monoclinic Ce2CuAgO2S2 [P21/m, #11], 2 + 2 superlattice by DFT-HSE06 -> net magnetic moment μ 0.25 Bohr magnetons per atom
orthorhombic Co-Cu-Pd compound Co2Cu3Pd3 [Pmmm, #47], 1 + 1 superlattice by HISS -> net magnetic moment μ 0.61 Bohr magnetons per atom
HfTiFe4Al2 [P4/nmm], 2 + 2 superlattice by DFT-r2SCAN -> net magnetic moment μ 0.24 Bohr magnetons per atom
MnSeTe, sheet, two layers, turned 180°, Se over Se by rVV10 -> net magnetic moment μ 0.97 Bohr magnetons per atom
orthorhombic CrMnO4 (chromium manganese oxide) [Cmcm, #63] by DFT-r2SCAN (remark: not the ground state) -> net magnetic moment μ 0.83 Bohr magnetons per atom [lab value: Mn0.5Cr0.5O2 (alloy, orthorhombically distorted rutile, CaCl2 type, Pnnm): saturation moment per atom = 0.107 μB]
Pd2Pt2NiCu3 [P4mm], 1 + 1 superlattice by mBEEF -> net magnetic moment μ 0.22 Bohr magnetons per atom
Mn2FeGe [F-43m] by DFT-r2SCAN (remark: doubtful: the run may have ended in a false, metastable or unconverged electronic or spin state) -> net magnetic moment μ 2.04 Bohr magnetons per atom
trigonal ZrVTe4 (zirconium vanadium telluride) [P-3m1, #164], 2 + 2 superlattice by BEEF-vdW -> net magnetic moment μ 0.22 Bohr magnetons per atom